BiSiTe₃ in R3̄ (temperature: 600, bands: hse06, carriers: holes, doping: 19) was studied in phonons at Γ and the response to a field (r2SCAN+rVV10), where its relative permittivity ε_r (static, AMSET input) equals 25.0 and its effective energy of the polar optical phonons equals 15 meV.
Within phonons at Γ and the response to a field (r2SCAN+rVV10), CdAs in Pbca (temperature: 300, bands: hse06, carriers: holes, doping: 19) is found to have a relative permittivity ε_r (static, AMSET input) of 27.5 and an effective energy of the polar optical phonons of 13 meV.
Within phonons at Γ and the response to a field (r2SCAN+rVV10), NaAlAs4 in Pnma (temperature: 600, bands: hse06, carriers: electrons, doping: 19) is found to have a relative permittivity ε_r (static, AMSET input) of 14.2 and an effective energy of the polar optical phonons of 18 meV.
zinc-blende aluminium antimonide was studied in phonons at Γ and the response to a field (r2SCAN), where its relative permittivity ε_r (static, AMSET input) equals 11.5 and its effective energy of the polar optical phonons equals 41 meV.
SnGeTe₂ in R3m (temperature: 900, bands: hse06, carriers: electrons, doping: 19) was studied in phonons at Γ and the response to a field (r2SCAN+rVV10), where its relative permittivity ε_r (static, AMSET input) equals 157.9 and its effective energy of the polar optical phonons equals 17 meV.
Within phonons at Γ and the response to a field (r2SCAN+rVV10), Cu₂TiTe₃ in Imm2 (temperature: 600, bands: hse06, carriers: holes, doping: 19) is found to have a relative permittivity ε_r (static, AMSET input) of 12.1 and an effective energy of the polar optical phonons of 29 meV.
CdZnSbAs in P2₁2₁2₁ (temperature: 600, bands: hse06, carriers: holes, doping: 19) was studied in phonons at Γ and the response to a field (r2SCAN), where its relative permittivity ε_r (static, AMSET input) equals 27.8 and its effective energy of the polar optical phonons equals 14 meV.
Within phonons at Γ and the response to a field (r2SCAN), BaSn₇S₈ in Cm (temperature: 600, bands: hse06, carriers: holes, doping: 19) is found to have a relative permittivity ε_r (static, AMSET input) of 21.6 and an effective energy of the polar optical phonons of 26 meV.
Within phonons at Γ and the response to a field (r2SCAN+rVV10), pyrite-type CdS₂ in Pa3̄ (temperature: 900, bands: hse06, carriers: electrons, doping: 19) is found to have a relative permittivity ε_r (static, AMSET input) of 12.6 and an effective energy of the polar optical phonons of 25 meV.
Within phonons at Γ and the response to a field (r2SCAN+rVV10), AgCuMgGeTe4 in I-4 (temperature: 900, bands: hse06, carriers: electrons, doping: 19) is found to have a relative permittivity ε_r (static, AMSET input) of 12.7 and an effective energy of the polar optical phonons of 25 meV.
TlCuHfTe₃ in Pnma was studied in phonons at Γ and the response to a field (r2SCAN+rVV10), where its relative permittivity ε_r (static, AMSET input) equals 25.6 and its effective energy of the polar optical phonons equals 13 meV.
ZnSb₂ in Pna2₁ (temperature: 600, bands: hse06, carriers: electrons, doping: 19) was studied in phonons at Γ and the response to a field (r2SCAN), where its relative permittivity ε_r (static, AMSET input) equals 13.6 and its effective energy of the polar optical phonons equals 19 meV.
Ba2CeS4 in Pbam was studied in phonons at Γ and the response to a field (r2SCAN+rVV10), where its relative permittivity ε_r (static, AMSET input) equals 13.1 and its effective energy of the polar optical phonons equals 31 meV.
Within phonons at Γ and the response to a field (r2SCAN+rVV10), Tl₂ZnSiTe₄ in I4̄2m (temperature: 600, bands: hse06, carriers: electrons, doping: 19) is found to have a relative permittivity ε_r (static, AMSET input) of 27.9 and an effective energy of the polar optical phonons of 9 meV.
Within phonons at Γ and the response to a field (r2SCAN+rVV10), CaSb2Te4 in R-3m (temperature: 600, bands: hse06, carriers: holes, doping: 19) is found to have a relative permittivity ε_r (static, AMSET input) of 53.0 and an effective energy of the polar optical phonons of 18 meV.
Within phonons at Γ and the response to a field (r2SCAN+rVV10), Au₃TaTe₄ in P4̄3m (temperature: 300, bands: hse06, carriers: holes, doping: 19) is found to have a relative permittivity ε_r (static, AMSET input) of 10.5 and an effective energy of the polar optical phonons of 9 meV.
CsGe₇P₁₅ in R3m (temperature: 900, bands: hse06, carriers: electrons, doping: 19) was studied in phonons at Γ and the response to a field (r2SCAN+rVV10), where its relative permittivity ε_r (static, AMSET input) equals 12.9 and its effective energy of the polar optical phonons equals 20 meV.
rhombohedral germanium(II) selenide (temperature: 600, bands: hse06, carriers: holes, doping: 19) was studied in phonons at Γ and the response to a field (r2SCAN+rVV10), where its relative permittivity ε_r (static, AMSET input) equals 59.1 and its effective energy of the polar optical phonons equals 23 meV.
Within phonons at Γ and the response to a field (r2SCAN), ZrSnTe3 in Fddd (temperature: 600, bands: hse06, carriers: holes, doping: 19) is found to have a relative permittivity ε_r (static, AMSET input) of 32.8 and an effective energy of the polar optical phonons of 17 meV.
Y₃Au₃Bi₄ in I4̄3d (temperature: 300, bands: hse06, carriers: holes, doping: 19) was studied in phonons at Γ and the response to a field (r2SCAN+rVV10), where its relative permittivity ε_r (static, AMSET input) equals 37.7 and its effective energy of the polar optical phonons equals 14 meV.
Within phonons at Γ and the response to a field (r2SCAN), ZnWN2 in P63/mmc is found to have a relative permittivity ε_r (static, AMSET input) of 29.9 and an effective energy of the polar optical phonons of 31 meV.
BaSrBiI in R3m (temperature: 900, bands: hse06, carriers: electrons, doping: 19) was studied in phonons at Γ and the response to a field (r2SCAN+rVV10), where its relative permittivity ε_r (static, AMSET input) equals 11.9 and its effective energy of the polar optical phonons equals 15 meV.
Within phonons at Γ and the response to a field (r2SCAN), PbGa₄Ge₃Sb₄O₂₄ in Pmm2 (temperature: 300, bands: hse06, carriers: electrons, doping: 19) is found to have a relative permittivity ε_r (static, AMSET input) of 13.7 and an effective energy of the polar optical phonons of 68 meV.
Within phonons at Γ and the response to a field (r2SCAN+rVV10), GeAsTe₃ in R3̄ (temperature: 600, bands: hse06, carriers: holes, doping: 19) is found to have a relative permittivity ε_r (static, AMSET input) of 50.6 and an effective energy of the polar optical phonons of 16 meV.